Simulation summary

CuAu(101) bonded to lithium niobate-type LiTaO3(11−20) was studied in r2SCAN+rVV10, where its interface spacing equals 1.92 Å.
Within r2SCAN+rVV10, P-4m2 HgCdTe2(100) [zincblende (110)] on I-42d AgInTe2(110), fit 2 is found to have an ideal work of adhesion of 0.74 J/m2, a shortest interfacial contact distance of 2.76 Å and a potential step due to the interface dipole of -0.19 eV.
Within r2SCAN+rVV10 with HSE06 band edges, the BaAg5(0001)/Ba3MgNb2O9(0001) contact (remark: this method failed a lab check: a barrier's change between two metals on one substrate) is found to have an Ec − EF at the interface of 0.51 eV and an EF − Ev at the interface of 3.75 eV.
P6/mmm YSi2(10-10) on Pm-3m RuAl(110) was studied in r2SCAN+rVV10, where its ideal work of separation (W_sep) equals 3.76 J/m2, its shortest interfacial contact distance equals 2.22 Å and its contact potential difference equals -0.16 eV.
Se_Ge or Se_Si at the Si0.5Ge0.5/Si(110) interface (impurity sheet density 1.19×10¹⁴ cm⁻²) was studied in HSE06 (remark: the alloy is an ordered stand-in), where its segregation energy from bulk Si equals -0.05 eV, its segregation energy from bulk Si0.5Ge0.5 equals 0.02 eV and its E(impurity in Si0.5Ge0.5) − E(impurity in Si) equals -0.07 eV.
SrHfO3/Sr0.5Ca0.5HfO3 on Sr0.5Ca0.5HfO3(001) was studied in a dielectric-dependent hybrid + SOC, where its valence band lineup (SrHfO3 measured from Sr0.5Ca0.5HfO3) equals -0.015 eV, its calculated bandgap of SrHfO3 equals 6.374 eV and its calculated bandgap of Sr0.5Ca0.5HfO3 equals 6.492 eV.
the CaTiO3(001)/BaSiN2(010) heterointerface was studied in r2SCAN+rVV10 with HSE06 band edges, where its valence band lineup (CaTiO3 measured from BaSiN2) equals -3.31 eV and its conduction band lineup (CaTiO3 measured from BaSiN2) equals -3.52 eV.
substitutional Co on the Ti site at the C49-TiSi2(010)/Si(001) interface (impurity sheet density 1.69×10¹⁴ cm⁻²) was studied in HSE06 (remark: another sort of site lies lower; a lone dopant may differ; an idealized interface; the same calculation in r2SCAN failed its lab check), where its change in n-type Schottky barrier height (doped − undoped) equals 0.07 eV.
the cubic CdS(110)/AlGaAs2(100) [zincblende (110)] heterointerface was studied in HSE06 (remark: not checked against measurements), where its valence band lineup (CdS measured from AlGaAs2) equals -1.34 eV and its conduction band lineup (CdS measured from AlGaAs2) equals -1.00 eV.
Within r2SCAN+rVV10, P4/mmm BaNb7O9(001) on P63/mmc AuSn(10-11) is found to have an ideal work of separation (W_sep) of 1.10 J/m2, a shortest interfacial contact distance of 2.20 Å and a contact potential difference of -3.43 eV.
Within r2SCAN+rVV10, CaS(100) grown on Sb2AsS2(20-1) is found to have an ideal work of separation (W_sep) of 0.40 J/m2, a shortest interfacial contact distance of 3.11 Å and an interfacial dipole shift of -0.47 eV.
Within a dielectric-dependent hybrid + SOC, PbTiO3/Ba0.5Sr0.5Sn0.25Ti0.75O3 on Ba0.5Sr0.5Sn0.25Ti0.75O3(001) (remark: this method failed a lab check: barrier for electrons) is found to have a conduction band lineup (Ba0.5Sr0.5Sn0.25Ti0.75O3 measured from PbTiO3) of 0.127 eV.